Relaxed structures from a DFT study of V on C's site at the coherent twin boundary on (111) in C (Fd-3m)

They can include metastable forms and reference structures, such as a clean host or a free molecule. Learned potentials proposed many of the starting structures, and made any amorphous part.

A guest at one site (C431V, charge +1), relaxed in r2SCAN:
432
Lattice="7.5515 -4.3599 0 0 8.7197 0 0 0 37.0507" pbc="T T T"
V 0.441 0.253 1.331
C 6.256 -2.122 1.529
C 2.56 -0.023 1.535
C 5.035 0.021 1.517
C 7.548 0.011 1.517
C 1.262 2.227 1.535
C 3.785 2.184 1.515
C 6.308 2.193 1.508
C 2.537 4.348 1.517
C 5.055 4.365 1.508
C 1.292 6.477 1.529
C 3.784 6.529 1.517
C 5.035 -2.901 2.037
C 3.807 -0.735 2.046
C 6.275 -0.683 2.037
C 5.039 1.464 2.031
C 3.789 3.63 2.031
C 6.302 3.637 2.03
C 1.268 3.663 2.046
C 0.006 5.809 2.037
C 2.547 5.774 2.037
C 2.528 1.458 2.055
C 7.475 -2.657 2.176
C 1.437 7.8 2.176
C 5.043 -2.902 3.586
C 7.548 -2.858 3.642
C 3.795 -0.725 3.597
C 6.297 -0.707 3.594
C 2.529 1.459 3.593
C 5.047 1.465 3.581
C 1.271 3.647 3.597
C 3.793 3.636 3.581
C 6.317 3.646 3.575
C 0.01 5.816 3.586
C 2.537 5.805 3.594
C 1.3 7.964 3.642
C 6.299 -3.622 4.11
C 2.554 -1.465 4.144
C 5.048 -1.447 4.107
C 1.274 0.735 4.108
C 3.791 0.733 4.102
C 6.301 0.739 4.104
C 0.009 2.943 4.144
C 2.531 2.915 4.102
C 5.051 2.915 4.099
C 1.272 5.094 4.107
C 3.791 5.086 4.104
C 0.013 7.264 4.11
C 6.302 -3.626 5.649
C 1.271 0.733 5.649
C 3.789 0.733 5.646
C 6.303 0.737 5.648
C 2.531 2.913 5.646
C 5.048 2.913 5.644
C 3.791 5.089 5.648
C 0.012 7.269 5.649
C 2.543 -1.456 5.666
C 5.048 -1.448 5.65
C 0.011 2.928 5.666
C 1.271 5.094 5.65
C 3.795 -2.179 6.171
C 6.305 -2.171 6.166
C 0.011 0.005 6.159
C 2.533 0.005 6.163
C 5.047 0.007 6.161
C 1.272 2.189 6.163
C 3.789 2.186 6.158
C 6.304 2.186 6.162
C 0.011 4.374 6.171
C 2.53 4.365 6.161
C 5.046 4.364 6.162
C 1.273 6.544 6.166
C 3.791 -2.177 7.705
C 6.304 -2.174 7.702
C 0.011 0.005 7.699
C 2.529 0.006 7.701
C 5.045 0.006 7.7
C 1.271 2.186 7.701
C 3.787 2.185 7.698
C 6.303 2.186 7.7
C 0.011 4.37 7.705
C 2.529 4.365 7.7
C 5.046 4.364 7.7
C 1.27 6.545 7.702
C 5.047 -2.903 8.22
C 1.27 -0.721 8.216
C 3.788 -0.722 8.217
C 6.304 -0.72 8.218
C 0.011 1.459 8.216
C 2.529 1.459 8.216
C 5.045 1.459 8.216
C 1.27 3.639 8.217
C 3.787 3.638 8.216
C 6.303 3.638 8.216
C 0.01 5.82 8.22
C 2.529 5.817 8.218
C 5.044 -2.903 9.781
C 1.268 -0.722 9.779
C 3.785 -0.722 9.78
C 6.302 -0.722 9.78
C 0.01 1.457 9.779
C 2.527 1.458 9.779
C 5.043 1.458 9.779
C 1.268 3.638 9.78
C 3.785 3.637 9.779
C 6.302 3.637 9.78
C 0.009 5.818 9.781
C 2.527 5.817 9.78
C 3.785 -2.176 10.296
C 6.302 -2.176 10.296
C 0.009 0.004 10.295
C 2.526 0.004 10.295
C 5.043 0.004 10.296
C 1.268 2.184 10.295
C 3.785 2.184 10.296
C 6.302 2.184 10.296
C 0.009 4.364 10.296
C 2.526 4.364 10.296
C 5.043 4.363 10.296
C 1.268 6.544 10.296
C 3.783 -2.177 11.833
C 6.301 -2.177 11.833
C 0.007 0.003 11.833
C 2.525 0.003 11.833
C 5.042 0.003 11.833
C 1.266 2.183 11.833
C 3.783 2.183 11.833
C 6.3 2.183 11.833
C 0.007 4.363 11.833
C 2.525 4.363 11.833
C 5.042 4.363 11.833
C 1.266 6.543 11.833
C 6.3 -3.63 12.346
C 2.524 -1.45 12.346
C 5.041 -1.45 12.346
C 1.266 0.729 12.346
C 3.783 0.73 12.346
C 6.3 0.73 12.346
C 0.007 2.909 12.346
C 2.524 2.909 12.346
C 5.041 2.909 12.346
C 1.266 5.089 12.346
C 3.783 5.089 12.346
C 0.007 7.269 12.346
C 6.298 -3.631 13.885
C 2.523 -1.451 13.885
C 5.04 -1.451 13.885
C 1.264 0.729 13.884
C 3.781 0.729 13.885
C 6.298 0.729 13.885
C 0.005 2.909 13.885
C 2.523 2.909 13.885
C 5.04 2.909 13.885
C 1.264 5.088 13.885
C 3.781 5.088 13.885
C 0.005 7.268 13.885
C 5.039 -2.905 14.397
C 1.264 -0.725 14.397
C 3.781 -0.725 14.397
C 6.298 -0.725 14.397
C 0.005 1.455 14.397
C 2.522 1.455 14.397
C 5.039 1.455 14.397
C 1.264 3.635 14.397
C 3.781 3.635 14.397
C 6.298 3.635 14.397
C 0.005 5.815 14.397
C 2.522 5.815 14.397
C 5.038 -2.906 15.936
C 1.262 -0.726 15.936
C 3.779 -0.726 15.936
C 6.296 -0.726 15.936
C 0.003 1.454 15.936
C 2.521 1.454 15.936
C 5.038 1.454 15.936
C 1.262 3.634 15.936
C 3.779 3.634 15.936
C 6.296 3.634 15.936
C 0.003 5.814 15.936
C 2.521 5.814 15.936
C 3.779 -2.179 16.448
C 6.296 -2.179 16.448
C 0.003 0.001 16.448
C 2.52 0.001 16.448
C 5.037 0.001 16.448
C 1.262 2.18 16.448
C 3.779 2.18 16.448
C 6.296 2.18 16.448
C 0.003 4.36 16.448
C 2.52 4.36 16.448
C 5.037 4.36 16.448
C 1.262 6.54 16.448
C 3.777 -2.18 17.987
C 6.294 -2.18 17.987
C 0.001 0 17.987
C 2.519 0 17.987
C 5.036 0 17.987
C 1.26 2.18 17.987
C 3.777 2.18 17.987
C 6.294 2.18 17.987
C 0.001 4.36 17.987
C 2.519 4.36 17.987
C 5.036 4.36 17.987
C 1.26 6.539 17.987
C 6.294 -3.634 18.499
C 2.518 -1.454 18.499
C 5.035 -1.454 18.499
C 1.26 0.726 18.499
C 3.777 0.726 18.499
C 6.294 0.726 18.499
C 0.001 2.906 18.499
C 2.518 2.906 18.499
C 5.035 2.906 18.499
C 1.26 5.086 18.499
C 3.777 5.086 18.499
C 0.001 7.266 18.499
C 5.034 -1.455 20.038
C 1.258 0.725 20.038
C 3.775 0.725 20.038
C 6.292 0.725 20.038
C -0.001 2.905 20.038
C 2.517 2.905 20.038
C 5.034 2.905 20.038
C 1.258 5.085 20.038
C 3.775 5.085 20.038
C 6.292 5.085 20.038
C -0.001 7.265 20.038
C 2.517 7.265 20.038
C 7.55 -2.908 20.55
C 3.775 -0.728 20.55
C 6.292 -0.728 20.55
C 2.516 1.452 20.55
C 5.033 1.452 20.55
C 7.55 1.452 20.55
C 1.258 3.631 20.55
C 3.775 3.631 20.55
C 6.292 3.631 20.55
C 2.516 5.811 20.55
C 5.033 5.811 20.55
C 1.258 7.991 20.55
C 7.549 -2.909 22.089
C 3.773 -0.729 22.089
C 6.29 -0.729 22.089
C 2.515 1.451 22.089
C 5.032 1.451 22.089
C 7.549 1.451 22.089
C 1.256 3.631 22.089
C 3.773 3.631 22.089
C 6.29 3.631 22.089
C 2.515 5.811 22.089
C 5.032 5.811 22.089
C 1.256 7.99 22.089
C 6.29 -2.183 22.601
C 2.514 -0.003 22.601
C 5.031 -0.003 22.601
C 7.549 -0.003 22.601
C 1.256 2.177 22.601
C 3.773 2.177 22.601
C 6.29 2.177 22.601
C 2.514 4.357 22.601
C 5.031 4.357 22.601
C 7.549 4.357 22.601
C 1.256 6.537 22.601
C 3.773 6.537 22.601
C 6.288 -2.184 24.14
C 2.513 -0.004 24.14
C 5.03 -0.004 24.14
C 7.547 -0.004 24.14
C 1.254 2.176 24.14
C 3.771 2.176 24.14
C 6.288 2.176 24.14
C 2.513 4.356 24.14
C 5.03 4.356 24.14
C 7.547 4.356 24.14
C 1.254 6.536 24.14
C 3.771 6.536 24.14
C 5.029 -1.457 24.652
C 7.547 -1.457 24.652
C 1.254 0.723 24.652
C 3.771 0.723 24.652
C 6.288 0.723 24.652
C 2.512 2.903 24.652
C 5.029 2.903 24.652
C 7.546 2.903 24.653
C 1.254 5.082 24.652
C 3.771 5.082 24.652
C 6.288 5.082 24.653
C 2.512 7.262 24.652
C 5.028 -1.458 26.19
C 7.545 -1.458 26.19
C 1.252 0.722 26.19
C 3.769 0.722 26.19
C 6.286 0.722 26.19
C 2.511 2.902 26.19
C 5.028 2.902 26.19
C 7.545 2.902 26.19
C 1.252 5.082 26.19
C 3.769 5.082 26.19
C 6.286 5.082 26.19
C 2.511 7.262 26.19
C 7.545 -2.912 26.706
C 3.769 -0.732 26.706
C 6.286 -0.732 26.706
C 2.51 1.448 26.706
C 5.027 1.448 26.706
C 7.545 1.448 26.706
C 1.252 3.628 26.706
C 3.769 3.628 26.706
C 6.286 3.628 26.706
C 2.51 5.808 26.706
C 5.027 5.808 26.706
C 1.252 7.988 26.706
C 7.543 -2.913 28.269
C 3.767 -0.733 28.269
C 6.284 -0.733 28.269
C 2.509 1.447 28.269
C 5.026 1.447 28.269
C 7.543 1.447 28.269
C 1.25 3.627 28.269
C 3.767 3.627 28.269
C 6.284 3.627 28.269
C 2.508 5.807 28.269
C 5.025 5.807 28.269
C 1.25 7.987 28.269
C 5.025 -1.459 28.785
C 7.542 -1.46 28.784
C 1.25 0.72 28.785
C 3.767 0.72 28.785
C 6.284 0.72 28.785
C 2.508 2.9 28.785
C 5.025 2.9 28.785
C 7.542 2.9 28.785
C 1.25 5.08 28.785
C 3.766 5.08 28.785
C 6.284 5.08 28.785
C 2.508 7.26 28.784
C 5.023 -1.46 30.322
C 7.541 -1.461 30.321
C 1.248 0.72 30.323
C 3.766 0.72 30.323
C 6.282 0.718 30.322
C 2.507 2.9 30.323
C 5.024 2.899 30.322
C 7.541 2.899 30.323
C 1.248 5.078 30.322
C 3.764 5.08 30.322
C 6.282 5.079 30.323
C 2.506 7.26 30.321
C 6.281 -2.187 30.834
C 2.507 -0.007 30.835
C 5.023 -0.007 30.836
C 7.541 -0.01 30.834
C 1.248 2.173 30.835
C 3.765 2.173 30.836
C 6.281 2.171 30.834
C 2.506 4.352 30.836
C 5.022 4.352 30.834
C 7.54 4.352 30.835
C 1.248 6.531 30.834
C 3.763 6.534 30.834
C 6.278 -2.186 32.372
C 2.507 -0.008 32.374
C 5.022 -0.008 32.377
C 7.539 -0.012 32.371
C 1.247 2.173 32.374
C 3.765 2.172 32.375
C 6.28 2.169 32.372
C 2.505 4.351 32.377
C 5.019 4.352 32.372
C 7.539 4.351 32.374
C 1.247 6.528 32.372
C 3.76 6.534 32.371
C 7.538 -2.912 32.883
C 3.763 -0.734 32.89
C 6.28 -0.735 32.889
C 2.507 1.446 32.885
C 5.022 1.444 32.89
C 7.539 1.436 32.88
C 1.247 3.624 32.89
C 3.763 3.625 32.89
C 6.277 3.623 32.882
C 2.504 5.805 32.889
C 5.014 5.809 32.88
C 1.248 7.983 32.883
C 7.532 -2.909 34.419
C 3.763 -0.734 34.434
C 6.278 -0.735 34.432
C 2.509 1.447 34.425
C 5.021 1.444 34.434
C 7.539 1.429 34.413
C 1.247 3.624 34.434
C 3.762 3.625 34.434
C 6.273 3.621 34.416
C 2.504 5.803 34.432
C 5.008 5.812 34.413
C 1.248 7.975 34.419
C 5.02 -1.459 34.946
C 7.538 -1.458 34.946
C 1.249 0.72 34.913
C 3.763 0.718 34.949
C 6.28 0.715 34.946
C 2.504 2.898 34.949
C 5.02 2.897 34.947
C 7.538 2.868 34.905
C 1.247 5.075 34.946
C 3.76 5.079 34.946
C 6.253 5.093 34.905
C 2.507 7.256 34.946
C 1.25 0.721 36.446
C 7.531 2.861 36.434
C 6.244 5.089 36.434
C 5.024 -1.457 36.496
C 7.536 -1.452 36.494
C 3.768 0.722 36.497
C 6.281 0.72 36.494
C 2.511 2.901 36.497
C 5.024 2.899 36.494
C 1.251 5.078 36.496
C 3.765 5.078 36.494
C 2.512 7.25 36.494
C 7.462 4.307 36.731
C 6.285 -2.177 37.011
C 2.516 -0.023 37.007
C 5.026 -0.003 37.016
C 7.543 0.001 37.017
C 1.238 2.189 37.007
C 3.767 2.174 37.017
C 6.282 2.168 37.005
C 2.511 4.353 37.016
C 5.02 4.354 37.005
C 1.258 6.53 37.011
C 3.773 6.53 37.017

A guest at one site (C431V, charge +1), relaxed in r2SCAN:
432
Lattice="7.5515 -4.3599 0 0 8.7197 0 0 0 37.0507" pbc="T T T"
V 0.001 8.211 1.332
C 3.789 -2.182 1.518
C 6.298 -2.2 1.509
C 2.587 0.002 1.53
C 5.054 -0.012 1.518
C 1.254 2.16 1.509
C 3.764 2.178 1.518
C 6.253 2.154 1.536
C 0.001 4.35 1.516
C 2.499 4.348 1.518
C 4.965 4.362 1.53
C 1.299 6.513 1.536
C 3.824 -0.733 2.038
C 6.301 -0.737 2.032
C 0.001 1.444 2.031
C 2.523 1.45 2.038
C 5.013 1.43 2.047
C 1.251 3.623 2.032
C 3.728 3.627 2.038
C 2.54 5.79 2.047
C 5.03 5.81 2.038
C 0.001 5.802 2.056
C 1.515 -0.785 2.177
C 6.038 3.575 2.177
C 1.304 -0.748 3.643
C 3.792 -0.74 3.595
C 6.299 -0.744 3.582
C 0.001 1.425 3.576
C 2.519 1.443 3.587
C 5.028 1.436 3.598
C 1.254 3.616 3.582
C 3.76 3.619 3.595
C 6.248 3.612 3.643
C 0.001 5.8 3.594
C 2.525 5.796 3.598
C 5.034 5.803 3.587
C 5.042 -1.466 4.105
C 1.267 0.716 4.111
C 3.776 0.711 4.108
C 6.292 0.71 4.103
C 0.001 2.888 4.1
C 2.51 2.894 4.105
C 5.007 2.88 4.145
C 1.26 5.07 4.103
C 3.777 5.071 4.108
C 6.286 5.076 4.111
C 0.001 7.249 4.109
C 2.546 7.24 4.145
C 5.039 -1.467 5.649
C 6.293 0.711 5.646
C 0.001 2.891 5.645
C 2.513 2.892 5.649
C 1.259 5.071 5.646
C 1.261 0.715 5.65
C 3.775 0.712 5.651
C 5.021 2.886 5.667
C 3.777 5.072 5.651
C 6.291 5.075 5.65
C 2.532 7.246 5.667
C 0.001 7.252 5.65
C 6.295 -2.193 6.163
C 2.52 -0.015 6.167
C 5.036 -0.014 6.161
C 1.258 2.167 6.163
C 3.769 2.163 6.172
C 6.291 2.164 6.164
C 0.001 4.345 6.159
C 2.517 4.346 6.161
C 5.032 4.345 6.167
C 1.262 6.524 6.164
C 3.784 6.523 6.172
C 0.001 8.708 6.16
C 6.294 -2.192 7.701
C 2.518 -0.012 7.703
C 5.035 -0.013 7.701
C 1.258 2.168 7.701
C 3.772 2.166 7.705
C 6.293 2.166 7.701
C 0.001 4.347 7.699
C 2.517 4.347 7.701
C 5.034 4.347 7.703
C 1.259 6.526 7.701
C 3.781 6.525 7.705
C 0.001 8.707 7.7
C 3.777 -0.739 8.219
C 6.294 -0.739 8.217
C 0.001 1.442 8.217
C 2.516 1.441 8.221
C 5.034 1.441 8.218
C 1.259 3.621 8.217
C 3.775 3.621 8.219
C 6.293 3.621 8.217
C 0.001 5.8 8.217
C 2.519 5.8 8.218
C 5.037 5.801 8.221
C 1.259 7.981 8.217
C 3.777 -0.737 9.781
C 6.294 -0.737 9.78
C 0.001 1.443 9.78
C 2.517 1.443 9.782
C 5.035 1.443 9.781
C 1.259 3.623 9.78
C 3.776 3.623 9.781
C 6.294 3.623 9.78
C 0.001 5.802 9.78
C 2.518 5.803 9.781
C 5.036 5.803 9.782
C 1.259 7.983 9.78
C 6.294 -2.19 10.297
C 2.518 -0.01 10.297
C 5.035 -0.01 10.297
C 1.259 2.17 10.297
C 3.776 2.17 10.297
C 6.293 2.17 10.296
C 5.035 4.35 10.297
C 0.001 4.35 10.296
C 2.517 4.35 10.297
C 1.259 6.53 10.296
C 3.777 6.53 10.297
C 0.001 8.71 10.296
C 6.294 -2.188 11.834
C 2.518 -0.008 11.834
C 5.035 -0.008 11.834
C 1.259 2.172 11.834
C 3.776 2.172 11.834
C 6.293 2.172 11.834
C 0.001 4.352 11.834
C 2.518 4.352 11.834
C 5.035 4.352 11.834
C 1.259 6.532 11.834
C 3.776 6.532 11.834
C 0.001 8.712 11.834
C 5.035 -1.461 12.347
C 1.259 0.719 12.347
C 3.776 0.719 12.347
C 6.293 0.719 12.347
C 0.001 2.899 12.347
C 2.518 2.899 12.347
C 5.035 2.899 12.347
C 1.259 5.079 12.347
C 3.776 5.079 12.347
C 6.294 5.079 12.347
C 0.001 7.259 12.347
C 2.518 7.259 12.347
C 5.035 -1.459 13.886
C 1.259 0.721 13.885
C 3.776 0.721 13.885
C 6.293 0.721 13.885
C 0.001 2.901 13.886
C 2.518 2.901 13.886
C 5.035 2.901 13.885
C 1.259 5.081 13.885
C 3.776 5.081 13.885
C 6.293 5.081 13.885
C 0.001 7.261 13.885
C 2.518 7.261 13.885
C 3.776 -0.732 14.398
C 6.293 -0.732 14.398
C 0.001 1.448 14.398
C 2.518 1.448 14.398
C 5.035 1.448 14.398
C 1.259 3.628 14.398
C 3.776 3.628 14.398
C 6.293 3.628 14.398
C 0.001 5.808 14.398
C 2.518 5.808 14.398
C 5.035 5.808 14.398
C 1.259 7.988 14.398
C 3.776 -0.73 15.937
C 6.293 -0.73 15.937
C 0.001 1.45 15.937
C 2.518 1.45 15.937
C 5.035 1.45 15.937
C 1.259 3.63 15.937
C 3.776 3.63 15.937
C 6.293 3.63 15.937
C 0.001 5.81 15.937
C 2.518 5.81 15.937
C 5.035 5.81 15.937
C 1.259 7.99 15.937
C 6.293 -2.183 16.449
C 2.518 -0.003 16.449
C 5.035 -0.003 16.449
C 1.259 2.177 16.449
C 3.776 2.177 16.449
C 6.293 2.177 16.449
C 0.001 4.357 16.449
C 2.518 4.357 16.449
C 5.035 4.357 16.449
C 1.259 6.537 16.449
C 3.776 6.537 16.449
C 0.001 8.717 16.449
C 6.293 -2.181 17.988
C 2.518 -0.001 17.988
C 5.035 -0.001 17.988
C 1.259 2.179 17.988
C 3.776 2.179 17.988
C 6.293 2.179 17.988
C 0.001 4.359 17.988
C 2.518 4.359 17.988
C 5.035 4.359 17.988
C 1.259 6.539 17.988
C 3.776 6.539 17.988
C 0.001 8.718 17.988
C 6.293 -3.634 18.5
C 2.518 -1.454 18.5
C 5.035 -1.454 18.5
C 1.259 0.726 18.5
C 3.776 0.726 18.5
C 6.293 0.726 18.5
C 0.001 2.906 18.5
C 2.518 2.906 18.5
C 5.035 2.906 18.5
C 1.259 5.086 18.5
C 3.776 5.086 18.5
C 0.001 7.266 18.5
C 6.293 -3.632 20.039
C 2.518 -1.452 20.039
C 5.035 -1.452 20.039
C 1.259 0.728 20.039
C 3.776 0.728 20.039
C 6.293 0.728 20.039
C 0.001 2.908 20.039
C 2.518 2.908 20.039
C 5.035 2.908 20.039
C 1.259 5.088 20.039
C 3.776 5.088 20.039
C 0.001 7.268 20.039
C 5.035 -2.905 20.551
C 1.259 -0.725 20.551
C 3.776 -0.725 20.551
C 6.293 -0.725 20.551
C 0.001 1.455 20.551
C 2.518 1.455 20.551
C 5.035 1.455 20.551
C 1.259 3.635 20.551
C 3.776 3.635 20.551
C 6.293 3.635 20.551
C 0.001 5.815 20.551
C 2.518 5.815 20.551
C 5.035 -2.903 22.09
C 1.259 -0.723 22.09
C 3.776 -0.723 22.09
C 6.293 -0.723 22.09
C 0.001 1.457 22.09
C 2.518 1.457 22.09
C 5.035 1.457 22.09
C 1.259 3.637 22.09
C 3.776 3.637 22.09
C 6.293 3.637 22.09
C 0.001 5.816 22.09
C 2.518 5.816 22.09
C 3.776 -2.176 22.602
C 6.293 -2.176 22.602
C 0.001 0.004 22.602
C 2.518 0.004 22.602
C 5.035 0.004 22.602
C 1.259 2.184 22.602
C 3.776 2.184 22.602
C 6.293 2.184 22.602
C 0.001 4.364 22.602
C 2.518 4.364 22.602
C 5.035 4.364 22.602
C 1.259 6.544 22.602
C 3.776 -2.174 24.141
C 6.293 -2.174 24.141
C 0.001 0.006 24.141
C 2.518 0.006 24.141
C 5.035 0.006 24.141
C 1.259 2.186 24.141
C 3.776 2.186 24.141
C 6.293 2.186 24.141
C 0.001 4.365 24.141
C 2.518 4.365 24.141
C 5.035 4.366 24.141
C 1.259 6.545 24.141
C 6.293 -3.627 24.653
C 2.518 -1.447 24.653
C 5.035 -1.447 24.653
C 1.259 0.733 24.653
C 3.776 0.733 24.653
C 6.293 0.733 24.653
C 0.001 2.913 24.653
C 2.518 2.913 24.653
C 5.035 2.913 24.653
C 1.259 5.093 24.653
C 3.776 5.093 24.653
C 0.001 7.273 24.653
C 6.293 -3.625 26.191
C 2.518 -1.445 26.191
C 5.035 -1.445 26.191
C 1.259 0.735 26.191
C 3.776 0.735 26.191
C 6.293 0.735 26.191
C 0.001 2.914 26.191
C 2.518 2.914 26.191
C 5.035 2.915 26.191
C 1.259 5.094 26.191
C 3.776 5.094 26.191
C 0.001 7.274 26.191
C 5.035 -2.898 26.707
C 1.259 -0.718 26.707
C 3.776 -0.718 26.707
C 6.293 -0.718 26.707
C 0.001 1.462 26.707
C 2.518 1.462 26.707
C 5.035 1.462 26.707
C 1.259 3.642 26.707
C 3.776 3.642 26.707
C 6.294 3.642 26.707
C 0.001 5.822 26.707
C 2.518 5.822 26.707
C 5.035 -2.896 28.27
C 1.259 -0.716 28.27
C 3.776 -0.716 28.27
C 6.293 -0.716 28.27
C 0.001 1.464 28.27
C 2.518 1.464 28.27
C 5.035 1.464 28.27
C 1.259 3.644 28.27
C 3.776 3.644 28.27
C 6.294 3.644 28.27
C 0.001 5.823 28.27
C 2.517 5.824 28.27
C 6.293 -3.622 28.786
C 2.517 -1.442 28.785
C 5.034 -1.442 28.786
C 1.259 0.738 28.786
C 3.777 0.738 28.786
C 6.293 0.737 28.786
C 0.001 2.918 28.786
C 2.518 2.918 28.786
C 5.035 2.918 28.785
C 1.259 5.097 28.786
C 3.776 5.098 28.786
C 0.001 7.277 28.786
C 6.293 -3.62 30.324
C 2.517 -1.44 30.322
C 5.034 -1.44 30.323
C 1.259 0.74 30.324
C 3.777 0.74 30.323
C 6.293 0.739 30.324
C 0.001 2.919 30.323
C 2.518 2.92 30.323
C 5.035 2.919 30.322
C 1.259 5.099 30.324
C 3.775 5.099 30.323
C 0.001 7.279 30.324
C 3.774 -2.166 30.835
C 6.293 -2.166 30.835
C 0.001 0.013 30.836
C 2.519 0.013 30.835
C 5.035 0.013 30.837
C 1.26 2.194 30.835
C 3.778 2.194 30.835
C 6.293 2.192 30.836
C 0.001 4.372 30.837
C 2.518 4.373 30.837
C 5.034 4.373 30.835
C 1.259 6.552 30.836
C 3.773 -2.164 32.372
C 6.291 -2.163 32.373
C 0.001 0.015 32.375
C 2.521 0.016 32.373
C 5.035 0.015 32.378
C 1.261 2.197 32.373
C 3.78 2.196 32.372
C 6.293 2.193 32.375
C 0.001 4.373 32.376
C 2.517 4.374 32.378
C 5.032 4.376 32.373
C 1.26 6.553 32.375
C 5.027 -2.887 32.881
C 1.262 -0.713 32.884
C 3.776 -0.711 32.89
C 6.293 -0.711 32.891
C 0.001 1.472 32.883
C 2.525 1.472 32.881
C 5.036 1.468 32.891
C 1.26 3.649 32.891
C 3.776 3.649 32.89
C 6.29 3.647 32.884
C 0.001 5.825 32.886
C 2.517 5.827 32.891
C 5.022 -2.884 34.414
C 1.268 -0.709 34.42
C 3.778 -0.71 34.433
C 6.293 -0.711 34.435
C 0.001 1.477 34.417
C 2.531 1.476 34.414
C 5.036 1.468 34.435
C 1.26 3.649 34.435
C 3.775 3.65 34.433
C 6.284 3.651 34.42
C 0.001 5.823 34.426
C 2.517 5.827 34.435
C 6.267 -3.602 34.906
C 2.521 -1.439 34.947
C 5.032 -1.436 34.947
C 3.779 0.742 34.947
C 1.285 0.758 34.906
C 0.001 2.924 34.948
C 2.52 2.923 34.947
C 5.031 2.921 34.947
C 3.773 5.102 34.947
C 0.001 7.278 34.914
C 6.293 0.742 34.95
C 1.259 5.102 34.95
C 6.265 -3.592 36.435
C 1.287 0.767 36.435
C 0.001 7.276 36.447
C 2.528 -1.441 36.495
C 5.035 -1.44 36.495
C 3.779 0.737 36.497
C 6.294 0.735 36.498
C 0.001 2.919 36.495
C 2.517 2.92 36.495
C 5.025 2.919 36.495
C 1.258 5.095 36.498
C 3.773 5.097 36.497
C 0.001 0.104 36.732
C 3.782 -2.173 37.018
C 6.29 -2.165 37.006
C 2.525 0.005 37.012
C 5.037 0.009 37.017
C 1.263 2.195 37.006
C 3.77 2.187 37.018
C 6.275 2.193 37.008
C 0.001 4.37 37.018
C 2.515 4.368 37.017
C 5.027 4.365 37.012
C 1.278 6.553 37.008
